{"compound": "clean (100) surface of TiN", "system": "tricarbonyl(trimethylenemethane)ruthenium adsorbed on a full inhibitor layer of butylphosphonic acid (bound by BuPO3H2 → PC4H10O3* + ½ H2; 5.6 per nm²), less one molecule per cell,, 1.78 nm² cell", "method": "rev-vdW-DF2//r²SCAN+rVV10", "remark": "not checked against measurements", "ΔE_ads for the molecularly adsorbed state (negative = stable) [eV]": -0.44}
{"compound": "amorphous SiO2 film surface with an areal OH density of 4.1/nm²", "system": "H2O adsorbed on a full inhibitor layer of ethanol (bound by EtOH + OH* → C2H5O* + H2O; 3.4 per nm²), 1.45 nm² cell", "method": "HSE06-D3(BJ)//r²SCAN+rVV10", "remark": "r2SCAN+rVV10 missed its lab check on layers' densities and losses; one patch of a glass that a learned potential made; the slab has a lower form", "ΔE_ads for the molecularly adsorbed state (negative = stable) [eV]": -0.53}
{"compound": "amorphous HfO2 film surface with an areal OH density of 6.7/nm²", "system": "tetrakis(tert-butoxo)hafnium adsorbed on a full inhibitor layer of acetylacetone (enol) (bound by Hacac + OH* → C5H7O2* + H2O; 3.3 per nm²), 1.19 nm² cell", "method": "ωB97M-V//r²SCAN+rVV10", "remark": "not checked against measurements; crowded by its periodic images; one patch of a glass that a learned potential made", "ΔE_ads for the molecularly adsorbed state (negative = stable) [eV]": -1.19}
{"compound": "pristine W(110)", "system": "(cyclopentadienyl)trimethoxohafnium adsorbed on a full inhibitor layer of butanethiol (bound by BuSH → C4H9* + S* + ½ H2; 2.7 per nm²), 1.48 nm² cell", "method": "rev-vdW-DF2//r²SCAN+rVV10", "remark": "not checked against measurements", "ΔE_ads for the molecularly adsorbed state (negative = stable) [eV]": -0.76}
{"compound": "bare Cu(111)", "system": "methoxytrimethylsilane adsorbed, 0.88 nm² cell", "method": "RPBE//r²SCAN+rVV10", "remark": "not checked against measurements", "ΔE_ads for the molecularly adsorbed state (negative = stable) [eV]": 0.60}
{"compound": "pristine Ru(0001)", "system": "HfCl4 adsorbed on a full inhibitor layer of 2,2,6,6-tetramethyl-3,5-heptanedione (enol) (bound by Hthd → C11H19O2* + ½ H2; 1.9 per nm²), 1.57 nm² cell", "method": "rev-vdW-DF2//r²SCAN+rVV10", "remark": "not checked against measurements", "ΔE_ads for the molecularly adsorbed state (negative = stable) [eV]": -0.41}
{"compound": "amorphous Al2O3 film surface with an areal OH density of 7.2/nm²", "system": "MoO2Cl2 adsorbed on a full inhibitor layer of tris(dimethylamino)(methyl)silane (bound by SiMe(NMe2)3 + H* → SiC5H15N2* + C2H7N; 1.8 per nm²), less one molecule per cell,, 1.11 nm² cell", "method": "optB88-vdW//r²SCAN+rVV10", "remark": "not checked against measurements; one patch of a glass that a learned potential made; the slab has a lower form", "ΔE_ads for the molecularly adsorbed state (negative = stable) [eV]": -1.48}
{"compound": "a-Si3N4 surface bearing 4.3 NH2 groups and 4.3 NH groups per nm²", "system": "N,N-dimethylaniline adsorbed, 1.16 nm² cell", "method": "optB88-vdW//r²SCAN+rVV10", "remark": "not checked against measurements; one patch of a glass that a learned potential made; the reference surface relaxed to a lower form; the slab has a lower form", "ΔE_ads for the molecularly adsorbed state (negative = stable) [eV]": -0.93}
{"compound": "pristine Mo(110)", "system": "bis(ethylbenzene)molybdenum adsorbed on a full inhibitor layer of butylphosphonic acid (bound by BuPO3H2 → PC4H10O3* + ½ H2; 5.9 per nm²), 1.54 nm² cell", "method": "rev-vdW-DF2//r²SCAN+rVV10", "remark": "not checked against measurements", "ΔE_ads for the molecularly adsorbed state (negative = stable) [eV]": -0.43}